Simulation summary

Mo2C in Pbcn, dissolved La, rich limits set by the pure elements or spontaneous vacancies, ignoring other compounds by PBEsol on r²SCAN geometries (remark: the same calculation in r2SCAN missed its lab check) → activation energy for Mo-vacancy-mediated diffusion at equilibrium under Mo-rich conditions, referenced to the most stable site 4.89 eV, equilibrium activation energy Q for diffusion via Mo vacancies in the C-rich limit, measured from its lowest-energy site 4.59 eV
hexagonal MoP in P6̄m2, dissolved Nb, rich limits set by the pure elements or spontaneous vacancies, ignoring other compounds by RPBE on r²SCAN geometries (remark: the same calculation in r2SCAN missed its lab check; this route is in doubt) → activation energy for Mo-vacancy-mediated diffusion at equilibrium under Mo-rich conditions, referenced to the most stable site 5.96 eV, equilibrium activation energy Q for diffusion via Mo vacancies in the P-rich limit, measured from its lowest-energy site 4.71 eV